Calculations on Ag2CuP4O12 (space group C2/c) with r2SCAN shifted to the HSE06 gap yield a refractive index at 589 nm (at 46° from a) of 1.65, a refractive index at 589 nm (at 40° from c) of 1.67 and a refractive index at 589 nm (along b) of 1.71.
Calculations on PbHS (space group P21/c) with r2SCAN shifted to the HSE06 gap+SOC yield a refractive index at 589 nm (perpendicular to the bc plane) of 2.60, a refractive index at 589 nm (along b) of 4.06 and a refractive index at 589 nm (along c) of 4.13.